Computed values

At the DD-r2SCAN level, the Au(Zr) defect in monoclinic ZrO₂ (spin magnetic moments of 0 and 1 μB in charge states +1 and 0, respectively) (remark: one charge is never the lowest (negative U); the host also self-traps holes; such values missed their lab check) shows a vertical photoionization energy (hole release from charge +1) of 4.68 eV.

According to r²SCAN, V(O)–Sc(Hf) in HfZrO₄ (space group Pc, no. 7) (at an O site coordinated by 2 Hf and 1 Zr (mean distance 2.11 Å), magnetic moment 1 μB in charge state +2 and 0 μB in charge state +1) (remark: one charge would lose its carrier to a band; the host also self-traps holes; such energies were too low in their lab check) has a vertical photoionization energy (hole release from charge +2) of 0.85 eV.

At the DD-r2SCAN level, Ta(Hf)–Ba(Hf) in monoclinic HfO₂ (space group P2₁/c, no. 14) (spin magnetic moments of 0 and 1 μB in charge states +1 and 0, respectively) (remark: one charge is never the lowest (negative U); the host also self-traps holes; such values missed their lab check) shows a vertical photoionization energy (hole release from charge +1) of 5.93 eV.

At the r²SCAN level, V(Ga)–S(O) in β-Ga₂O₃ (Ga site with 4 O neighbours at a mean 1.84 Å and O site with 3 Ga neighbours at a mean 1.91 Å, magnetic moment 1 μ_B at q = -2 and 0 μ_B at q = -3) (remark: one charge is never the lowest (negative U); such energies were too low in their lab check) shows a vertical photoionization energy (electron release from charge -3) of 1.73 eV.